Computed values

According to WC, MgAg2SnTe4 (magnesium silver tin telluride) in I-4, tetragonal has a wavenumber of the lowest-lying optical phonon at the Brillouin zone centre (negative if imaginary) of 24.55 cm^-1. According to HSE06, ScInS2 (scandium indium sulfide) in P6_3/mmc, hexagonal has a wavenumber of the lowest-lying optical phonon at the Brillouin zone centre (negative if imaginary) of 31.33 cm^-1. At the PBEsol level, Cs5F4Cl in C2/m, monoclinic shows a wavenumber of the lowest-lying optical phonon at the Brillouin zone centre (negative if imaginary) of 31.57 cm^-1, a direction-averaged optical dielectric constant of 2.463 and a zero-frequency electronic refractive index (directional average) of 1.570. At the PET-OMAD-S (machine-learned potential) level, KAuS (potassium gold sulfide) in Pnma, orthorhombic shows a wavenumber of the lowest-lying optical phonon at the Brillouin zone centre (negative if imaginary) of 21.90 cm^-1.